Calculated properties

Crystal, Case, Functional, Remark, Result
T-phase (P42/nmc) HfO₂ (112) film with 8 layers of metal ions and vacuum on both sides, "indexed with a = 3.6 Å, b = 3.6 Å, c = 5.2 Å, 1 × (3 O → 2 N) per face per 36 Å² cell", r2SCAN+rVV10, not checked against measurements, energy of the crystal that it was cut from relative to the bulk monoclinic (P21/c) phase 127.8 meV per cation
a free-standing (111) film of 8 cation layers cut from polar orthorhombic (Pca21) ZrO2, "polar axis c, bare", LDA on r2SCAN+rVV10 geometries, not checked against measurements, energy of the crystal that it was cut from relative to the bulk monoclinic (P21/c) phase 40.1 meV per cation; vacuum level at the polarization's positive face minus that at its negative face -2.33 eV
T-phase (P42/nmc) Hf₀.₅Zr₀.₅O₂ (001) film with 6 layers of metal ions and vacuum on both sides, "3.6 x 3.6 x 5.2 Å reference cell for hkl, interleaved Hf and Zr planes, top and bottom surfaces each with 1 HF adsorbed per 26 Å² cell", PBEsol on r2SCAN+rVV10 geometries, not checked against measurements, energy of the crystal that it was cut from relative to the bulk monoclinic (P21/c) phase 106.7 meV per cation